Computed values

Q: What does r2SCAN + Boltzmann transport with a constant mean free path give for RbBi2 (Fd-3m) (r2SCAN structure) (remark: this method missed its lab check; without dispersion, so weakly bound layers or chains may lie too far apart; the bands' parts of the mean Hall coefficient nearly cancel, so unequal scattering could change even its sign)?
A: The ordinary weak-field Hall coefficient at 295 K (negative if electron-like) is -0.549 ×10⁻¹⁰ m³/C.

Task: estimate the PBEsol + Boltzmann transport with a constant relaxation time result for Lu₃SnC (Pm-3m) (r2SCAN-relaxed structure) (remark: the same calculation in r2SCAN missed its lab check on Hall coefficients for a constant mean free path).
Answer: ordinary weak-field Hall coefficient at 295 K (negative if electron-like) -7.26 ×10⁻¹⁰ m³/C

Q: What does LAK + Boltzmann transport with a constant mean free path give for Ta3B2 (P4/mbm) (r2SCAN structure) (remark: the same calculation in r2SCAN missed its lab check)?
A: The ordinary weak-field Hall coefficient at 295 K (negative if electron-like) (field along a) is 2.76 ×10⁻¹⁰ m³/C, the ordinary weak-field Hall coefficient at 295 K (negative if electron-like) (field along c) is 3.36 ×10⁻¹⁰ m³/C and the ordinary weak-field Hall coefficient at 295 K (negative if electron-like) (averaged over directions) is 2.96 ×10⁻¹⁰ m³/C.

Q: What does PBEsol + Boltzmann transport with a constant mean free path give for CaMo₆S₈ (R-3) (r2SCAN-relaxed structure) (remark: the same calculation in r2SCAN missed its lab check)?
A: The ordinary weak-field Hall coefficient at 295 K (negative if electron-like) (field along a) is 5.86 ×10⁻¹⁰ m³/C, the ordinary weak-field Hall coefficient at 295 K (negative if electron-like) (field along c) is 3.61 ×10⁻¹⁰ m³/C and the ordinary weak-field Hall coefficient at 295 K (negative if electron-like) (averaged over directions) is 5.11 ×10⁻¹⁰ m³/C.